DFT results

Within optPBE-vdW, tetragonal ScPdCu [I4mm, #107] is found to have a density of states within about 0.2 eV of the Fermi level of 0.609 states/eV per atom and a mean Fermi velocity of 3.974 10⁵ m/s.

Within r2SCAN+rVV10, tetragonal Ta2Ge [I4/mcm, #140] is found to have a density of states within about 0.2 eV of the Fermi level of 0.558 states/eV per atom.